Simulation summary

Formula	Symmetry	Case	expt.	Functional	Remark	Result
In5Ga3	Pmmm	-	-	PBE	-	D(E) averaged from about 0.2 eV below to about 0.2 eV above E$_{F}$ 0.425 states/eV per atom
ordered W$_{0.75}$Mo$_{0.25}$S$_{2}$	P-6m2	uniaxially strained by +2.4% along [0001]	-	PBE+D3(BJ)	without LO-TO splitting	maximum zone-center phonon frequency (no LO-TO splitting) 466 cm⁻¹
Al1 Ga2 Sb3	P3m1	under biaxial strain of +2% in the (10-10) plane	-	r2SCAN	-	cell volume per atom 29.9 Å3/atom
B2 HfOs	-	-	-	rSCAN	-	D(E) averaged from about 0.2 eV below to about 0.2 eV above E$_{F}$ 0.124 states/eV per atom
O6 Sn2 Ti1 Zr1	P4/mmm	-	-	PBE+U	-	theoretical VBM–CBM gap 1.60 eV
Mo1 Nb1 W1	P3m1	under biaxial strain of -1% in the (0001) plane	-	PBE	-	theoretical VBM–CBM gap 0.00 eV
berndtite (tin disulfide)	P-3m1	shear strain of +0.75% between the [11-20] and [0001] directions	unstrained SnS2 (CdI2 type (C6), P-3m1): smallest direct gap = 2.88 eV (direct transition, optical absorption)	GW (G0W0 from PBE)	-	theoretical direct band gap 2.497 eV
Si4 Sr1 Zn4 Zr1	P4mm	-	-	SevenNet-l3i5 (machine-learned potential)	doubtful: it relaxed to a cell whose proportions differ from the given one's by over 8%	softest optical mode frequency at q = 0 (negative if unstable) -69.42 cm⁻¹
Ba1 Hf2 O6 Sr1	Amm2	-	-	PBEsol	-	formation enthalpy -3.27 eV/atom
HfTiN2	P4/mmm	-	-	LAK	-	cell volume per atom 10.9 Å3/atom
Bi1 Co1 Zr1	F-43m	-	-	GW (G0W0 from PBEsol)	-	theoretical direct band gap 1.805 eV
K1 Na2 P1 S4	I-42m	-	-	r2SCAN	-	cell volume per atom 25.0 Å3/atom